| crystal | space group | case | theory | remark | result | lab value |
|---|---|---|---|---|---|---|
| GaAl₃AsSb₃ | P3m1 | (112̄0) surface plane, t_film = 10.7 Å | sX-LDA | - | CBM depth below vacuum 4.10 eV | - |
| WMoSe₂Te₂ | Cm | ultrathin sheet, 1 layer thick | DFT-LDA | - | calculated band gap Eg 1.19 eV | - |
| Li₄OBr₂ | I4/mmm | (100) surface plane, t_film = 5.8 Å | PET-OMat-S (machine-learned potential) | - | surface energy σ 0.36 J/m2 | - |
| Cs₂SnBr₃ClI₂ | Fmm2 | - | DFT (r2SCAN) | - | enthalpy of mixing ΔH_mix from the I4/mmm end members Cs₂SnBr₄I₂ and Cs₂SnCl₄I₂ 1.771 meV atom⁻¹ | - |
| Mg₃Y₃IrAgCu | P3 | - | DFT-LDA | - | density of states within about 0.4 eV of the Fermi energy 0.766 states/eV per atom | - |
| SrPtIn | P31m | Sn_{In}, 1 out of 9 | DFT (r2SCAN) | - | lattice parameter a 7.671 Å; cell length c 4.309 Å; avg. dopant–NN distance (12 neighbors) 3.237 Å; atomic volume change ΔΩ/Ω0 -0.115 % | - |
| SrCuO₄ | P1̄ | - | LDA+U | doubtful | CBM effective mass 1.75 m_0 | - |
| ScFeSi | I4/mmm | (100) surface plane, t_film = 3.8 Å | MACE-MPA-0 (machine-learned potential) | - | surface energy σ 1.81 J/m2 | - |
| BeZnMg6S8 | Amm2 | - | hybrid DFT (HSE06) | - | calculated band gap Eg 4.43 eV | - |
| CaHfPd₆ | P4/mmm | Na_{Ca}, 1 out of 4 | r²SCAN+SOC | - | density of states within about 0.4 eV of the Fermi energy 0.600 states/eV per atom | - |
| Cu₂MnGeS₄ | Fmm2 | - | DFT (PBEsol) | - | lattice parameter a 7.533 Å; unit-cell parameter b 7.534 Å; cell length c 10.37 Å; crystallographic density Dx 4.320 g/cm^3; avg. NN distance rNN 2.273 Å; mean interatomic distance between manganese and its 4 nearest neighbouring atoms 2.363 Å | Cu2MnGeS4 (orthorhombic, Pmn21): density = 4.087 g/cm³ (X-ray density) |
| Pb₂Cd₂SnSe₅ | C2/m | neutral V_{Cd}, vs. pure elements, 30 atoms/cell | DFT (r2SCAN) | - | E_f 1.22 eV | - |